compound & space group & functional & result \\
\hline
LiAgTe & F-43m, no. 216 & an optimally tuned hybrid (PBE-based) & tuned short-range exact-exchange mixing parameter 33.0 %; Wannier spread Ω of the orbital used for tuning 3.14 Å² \\
HgNbO3 & I4_122, no. 98 & r²SCAN with independent particles and HSE06's gap, at 589 nm & optical birefringence at λ = 589 nm (provided ħω is below the direct bandgap) 0.211; refractive index at 589 nm (for photon energies below the direct gap) 2.48 \\